Simulation summary

Formula; System; Theory; Remark; Adsorption energy with surface reaction, referenced to the gas-phase molecule (exothermic negative) [eV]
ZnEt2 adsorbed on AlN(0001), with three F for every four top Al atoms; coverage 1.00 per nm², reacted: split into ZnC2H5 (on F) and C2H5 (on Al), 1 Zn-C bond opened; ωB97M-V//r2SCAN+rVV10; "not checked against measurements; the slab has an unscreened polarization field; other products may be lower"; -3.03
HCOOH adsorbed on bare hexagonal La2O3(0001); coverage 0.83 per nm², reacted: split into CHO2 (on La) and H (on O), 1 O-H bond opened; ωB97M-V//r2SCAN+rVV10; other products may be lower; -1.96
TaCl5 adsorbed on bare wurtzite-phase ZnO(10-10); coverage 0.75 per nm², reacted: split into TaCl3 (on O and Zn) and 2 × Cl (on Zn), 2 Ta-Cl bonds opened; ωB97M-V//r2SCAN+rVV10; "not checked against measurements; other products may be lower"; -4.32
MeOH adsorbed on bare amorphous Al2O3; coverage 0.90 per nm², reacted: split into CH3O (on Al) and H (on O), 1 O-H bond opened; rev-vdW-DF2//r2SCAN+rVV10; "not checked against measurements; one small patch, and a learned potential made the glass; other products may be lower"; -2.05
SiHCl3 on an initially clean (110) surface of GaAs; coverage 0.74 per nm², reacted: split into SiHCl2 (on As) and Cl (on Ga), 1 Si-Cl bond opened; r2SCAN+rVV10; "this method missed its lab check; other products may be lower"; -1.12
CO adsorbed on α-cristobalite SiO2(101) with 4.9 OCH3 per nm²; coverage 0.61 per nm², reacted: C2H3O (with CH3 from the surface, on O); r2SCAN+rVV10; "not checked against measurements; other products may be lower"; -1.58